Simulation summary

compound	space group	system	theory	remark	photon energy at which absorption reaches 1 per μm [eV]
Nd3NS3	Pnma	-	r²SCAN with independent particles and HSE06's gap, where absorption reaches 1 per μm	0.66 eV above the gap	2.56
beta-bismuth tetratitanate	-	-	r²SCAN with independent particles and HSE06's gap, where absorption reaches 1 per μm	by direct transitions alone, 0.65 eV above the indirect gap	4.22
Lu2MoO6	C2/c	gap: HSE06, wavelength: 589, thickness: 500	r²SCAN with independent particles and HSE06's gap, where absorption reaches 1 per μm	0.59 eV above the gap	3.78
tetragonal silver thiogallate	-	-	r²SCAN+rVV10 with independent particles and HSE06's gap, where absorption reaches 1 per μm	-	2.43
cavoite (CaV3O7)	-	-	r²SCAN+U with independent particles and r²SCAN+U's gap, where absorption reaches 1 per μm	-	2.46
LaCrOSe2	Pnma	-	an independent-particle absorption spectrum (r²SCAN, shifted to HSE06's gap)	by direct transitions alone, 0.48 eV above the indirect gap	1.76
Ca2TmNbO6	Imm2	gap: HSE06, wavelength: 193, thickness: 500	r²SCAN with independent particles and HSE06's gap, where absorption reaches 1 per μm	by direct transitions alone, 0.53 eV above the indirect gap	5.11
Ca2Hf7O16	R-3	gap: HSE06, wavelength: 589, thickness: 500	r²SCAN with independent particles and HSE06's gap, where absorption reaches 1 per μm	by direct transitions alone, 0.23 eV above the indirect gap	6.24
Rb2LiNbSe4	Fddd	-	r²SCAN+rVV10 with independent particles and HSE06's gap, where absorption reaches 1 per μm	-	2.81
CdBeTe2	P-4m2	-	r²SCAN+rVV10 with independent particles and HSE06's gap, where absorption reaches 1 per μm	by direct transitions alone, 0.20 eV above the indirect gap	2.55
wurtzite ZnO	P63mc	-	r²SCAN with independent particles and HSE06's gap, where absorption reaches 1 per μm	-	2.52
Al2GeSe	I-42d	gap: HSE06, wavelength: 589, thickness: 500	r²SCAN+rVV10 with independent particles and HSE06's gap, where absorption reaches 1 per μm	by direct transitions alone, 0.65 eV above the indirect gap	2.44